r2SCAN+D3(BJ)-ATM predicts that a neutral Al vacancy (next to 4 Sb) in GaAlAsSb (space group No. 115) (32-atom supercell) has a theoretical largest gap near EF of 0.407 eV and a theoretical highest occupied to lowest unoccupied eigenvalue gap of 0.000 eV.